Computed values

BiSbTe3 in R3m, sheet, 2 layers | RPBE+D3 (remark: doubtful) | electron affinity (EA): 3.98 eV
trigonal AlInP₂ in P3m1, (11-20) surface plane, 10.0 Å slab | r²SCAN | surface energy σ: 0.73 J/m2
gamma-molybdenum monocarbide in P-6m2, (11-20) surface plane, 5.8 Å slab | GGA-PBEsol | average nearest-neighbour interatomic distance: 2.078 Å | film thickness (nucleus to nucleus): 4.128 Å | shortest interatomic distance: 2.018 Å
monoclinic ZnCdSb₃I in Cc | LDA | unit cell dimension a: 8.526 Å | b-axis length: 9.999 Å | c-axis lattice parameter: 8.471 Å | density: 6.284 g cm⁻³ | average nearest-neighbour interatomic distance: 2.670 Å | β (conventional cell): 101.3 °